At the r²SCAN+rVV10 level, the (10-10) surface of Y3CuGa2Al3 in P-62m (12.0 Å film) shows a vacuum work function of 3.4 eV.
At the MS-B86bl level, the (10-10) surface of In3PAs2 in P-3m1 (6.8 Å film) shows a vacuum work function of 4.1 eV.
At the optPBE-vdW level, a (100)-oriented surface of hafnium iridium silicide Hf₂IrSi₂ in P4/mbm (12.4 Å thick layer) shows a vacuum work function of 4.1 eV.
At the HSE06 level, the (11-20) surface of Ni2CuAl2 in P3m1 (7.9 Å film) shows a vacuum work function of 4.5 eV.
According to r2SCAN, a (101̄0)-oriented surface of tin arsenide (SnAs) in P6₃/mmc (13.7 Å thick layer) has a vacuum work function of 4.9 eV.
At the PBEsol level, the (0001) surface of Au3In3Sn in R-3 (11.3 Å film) shows a vacuum work function of 4.3 eV.
At the r2SCAN level, the (110) surface of Ba3Au2Ge4 in C2/m (8.3 Å film) shows a vacuum work function of 3.0 eV.
According to LDA, the (0001) surface of Ag8Cu in P-31m (20.8 Å film) has a vacuum work function of 4.8 eV.
At the HSE06 level, the (110) surface of TiNbO4 in I41md (4.7 Å film) shows a vacuum work function of 4.1 eV.
According to r2SCAN, a (101̄0)-oriented surface of nickel copper antimonide NiCuSb₂ in P3̄m1 (10.5 Å thick layer) has a vacuum work function of 4.6 eV.
At the HISS level, a (112̄0)-oriented surface of HfPdNiAl intermetallic in P3̄m1 (10.4 Å thick layer) shows a vacuum work function of 4.3 eV.
According to HISS, the In₂GeSTe₂(110) surface in I4mm (11.8 Å thick layer) (remark: doubtful) has a vacuum work function of 4.2 eV.